Simulation summary

formula & symmetry & case & method & remark & result \\
\hline
(100) Cs$_{2}$CaCl$_{2}$I$_{2}$ surface & No. 139 & 13.5 Å thick film & hybrid DFT (HSE06) & - & theoretical direct band gap 4.644 eV \\
Te$_{2}$As$_{2}$Se & No. 166 & - & PBEsol+D3(BJ) & - & incompressibility 63 GPa \\
Ca$_{3}$PdGa$_{3}$Ge$_{2}$ & No. 157 & substitutional Sn impurity at the Ge site, 1/6 substitution & r2SCAN+SOC & doubtful: it includes the strain energy of another functional's geometry & substitutional energy 0.37 eV \\
SrHf$_{3}$N$_{4}$ & No. 194 & substitutional O impurity at the N site (6-fold site), 1/24 substitution & hybrid DFT (HSE06) & - & density of states within about 0.4 eV of the Fermi energy 0.183 states/eV per atom \\
LaFeCoB2 & I-4m2 & (100) surface, 5.4 Å film & r2SCAN+rVV10 & - & E$_{vac}$ − E$_{F}$ 3.92 eV \\
Co$_{2}$AgS$_{4}$ & No. 141 & substitutional Se impurity at the S site, 1/16 substitution & DFT (r2SCAN) & - & density of states within about 0.4 eV of the Fermi energy 0.488 states/eV per atom \\
(0001) TaSn$_{2}$ surface & No. 181 & 14.8 Å thick film & DFT-PBEsol & - & E$_{vac}$ − E$_{F}$ 4.31 eV \\
Ti$_{2}$ZrMoSe$_{8}$ & No. 12 & - & rVV10 & - & volume 23.1 Å³ per atom \\
InAl$_{2}$PSb$_{2}$ & No. 156 & - & DFT (LDA) & without LO-TO splitting & highest phonon wavenumber at q = 0 (without LO–TO splitting) 346 cm-1 \\
(100) La$_{3}$Pt$_{3}$Ni surface & No. 44 & 10.1 Å thick film & DFT (r2SCAN) & - & density of states within about 0.2 eV of the Fermi energy 0.625 states/eV per atom \\
YScGe2 & Pmc21 & - & PET-OMAD-S (machine-learned potential) & - & enthalpy of formation -0.91 eV atom⁻¹ \\
NiHfP$_{2}$ & No. 129 & - & hybrid DFT (HSE06) & - & density of states within about 0.4 eV of the Fermi energy 0.255 states/eV per atom \\
BaSrS$_{2}$O$_{8}$ & No. 164 & substitutional N impurity at the O site (1-fold site), 1/24 substitution & rMS-RPBEl & doubtful: it includes the strain energy of another functional's geometry & substitutional energy 5.17 eV \\
CaRuZn & No. 12 & substitutional Sr impurity at the Ca site, 1/12 substitution & DFT (r2SCAN) & - & substitutional energy 0.63 eV \\
Re2 Se1 Te3 & P-1, #2 & 2D sheet, 2L & BEEF-vdW & - & IP 4.95 eV \\
CaIrB & No. 12 & substitutional Hf impurity at the Ca site, 1/12 substitution & DFT (r2SCAN) & - & substitutional energy 1.04 eV \\